DFT results

monoclinic Ga$_{2}$O$_{3}$, gallium-site calcium next to gallium-site aluminum (CaGa–AlGa), charge -1, on the Ga site with 6 O at 1.94 to 2.07 Å, atom: Al with 6 O at 1.82 to 2.00 Å, part of the defect
functional: r2SCAN
net Bader charge on Al in the ground state: 2.53 e

Pd2Si (P-62m), Ti migration by the vacancy mechanism, on Pd's site, paired with a vacancy of Pd, rich limits set by the pure elements or spontaneous vacancies, ignoring other compounds
functional: optB86b-vdW on r²SCAN geometries
remark: the same calculation in r2SCAN missed its lab check; diffusion in real samples may be far faster
Pd-rich activation energy for diffusion via equilibrium vacancies: 3.00 eV
Si-rich activation energy for diffusion via equilibrium vacancies: 1.99 eV